DFT (r2SCAN) gives a neutral La vacancy in LaRuNAs (P4/nmm) (32-atom cell) a largest host-atom relaxation distance of 0.231 angstrom.
PET-OMat-S (machine-learned potential) gives Fe8Sn (I4/mmm) an average volume per atom of 12.1 Å^3/atom.